{"formula": "HfO2(001) (monoclinic, aminated, 3.8 bridging NH2 + 3.8 bridging OH per nm²)", "case": "surface Hf atom (bonded to 5 O and N, and to N of the adsorbate; 1.2 Å below the adsorbate-free surface's top heavy atom) beside intact adsorbed aniline, θ = 0.95 nm⁻²", "xc": "r2SCAN ΔSCF on r2SCAN+rVV10 geometries", "remark": "its lab check passed, but had no case like this; the surface is metastable, as it has a lower form; less sure for a transition metal in a compound", "Hf 4f7/2 binding energy shift relative to the substrate peak [eV]": -0.23, "initial-state part of BE(Hf 4f7/2) − BE(substrate Hf 4f7/2) [eV]": -0.30, "ΔBE_final(Hf 4f7/2) vs. substrate peak [eV]": 0.07}